Simulation summary

Formula & Space group & Case & Method & Remark & Result \\
\hline
monoclinic HfO2 & P21/c & S on O's site next to Ti on Hf's site, charge -1, spin 1/2, on the O site with 3 Hf at a mean 2.08 Å, about C1 symmetry, nucleus: Ti with 5 O at 1.91 to 2.20 Å and 1 S at 2.31 Å, part of the defect and with the most spin & HSE & transition-metal guests' couplings missed their lab check; much of the isotropic part may be the PAW potential's error; the orbital term is left out, and may be large & A$_{iso}$(⁴⁷Ti) 34.9 MHz \\
rutile titanium(IV) oxide & P4$_2$/mnm & platinum on the titanium site, charge -1, spin 1/2, about D2h symmetry, nucleus: Ti with 6 O at 1.88 to 1.99 Å, 3.58 Å from the atom with the most spin, mean of 4 alike & PBEsol on HSE06 geometries & hardly checked against measurements for such a metal; much of the isotropic part may be the PAW potential's error; the orbital term is left out, and may be large & A$_{iso}$(⁴⁷Ti) 4.52 MHz \\
wurtzite AlN & P63mc & Hf on Al's site next to Ti on Al's site, charge +1, spin 1/2, about Cs symmetry, nucleus: Ti with 4 N at 1.94 to 2.08 Å, part of the defect and with the most spin & PBEsol on HSE06 geometries & transition-metal guests' couplings missed their lab check; much of the isotropic part may be the PAW potential's error; the orbital term is left out, and may be large & A$_{iso}$(⁴⁷Ti) 24.6 MHz \\
4H-SiC & P63mc & Ti on Si's site next to interstitial O, 4H polytype, charge +1, spin 1/2, on the quasi-cubic site of Si, about Cs symmetry, nucleus: Ti with 1 O at 1.93 Å and 5 C at 1.97 to 2.83 Å, part of the defect, 2.35 Å from the atom with the most spin & r2SCAN on HSE06 geometries & transition-metal guests' couplings missed their lab check; much of the isotropic part may be the PAW potential's error; the orbital term is left out, and may be large; in a test radical the isotropic part was over 25% off the all-electron value & A$_{iso}$(⁴⁷Ti) 10.5 MHz \\
tetragonal strontium titanium trioxide & I4/mcm & technetium on the titanium site, charge 0, spin 3/2, about C1 symmetry, nucleus: Ti with 6 O at 1.88 to 2.05 Å, 3.9 Å from the atom with the most spin, mean of 3 alike & PBEsol on HSE06 geometries & hardly checked against measurements for such a metal; some of the distortion may be the host's own & A$_{iso}$(⁴⁷Ti) 1.11 MHz; A$_{dip}$(⁴⁷Ti) (A∥ = A$_{iso}$ + 2A_dip) -0.13 MHz \\